[rev-vdW-DF2] CpH adsorbed on bare Mo(110), coverage 0.89 per nm², intact: shortest adsorbate–surface C–Mo distance = 2.25 Å
[rev-vdW-DF2] benzene adsorbed on bare β-Mo2N(001), coverage 0.69 per nm², intact (remark: the surface is metastable, as it has a lower form): shortest adsorbate–surface C–Mo distance = 2.25 Å